| formula | space group | system | functional | remark | maximum PF/τ at 300 K [×10¹⁰ W/(m K² s)] | maximum PF/τ at 600 K [×10¹⁰ W/(m K² s)] | maximum PF/τ at 900 K [×10¹⁰ W/(m K² s)] |
|---|---|---|---|---|---|---|---|
| YSc3O6 | Ia-3 | p-type transport | r2SCAN with spin–orbit coupling | - | 18 | 29 | 32 |
| Sr6ScAl(BO3)6 | R-3 | p-type transport | r2SCAN with spin–orbit coupling | The holes are so heavy that they may hop rather than move in bands, which the calculation assumes | 4.5 | 4.8 | 4.5 |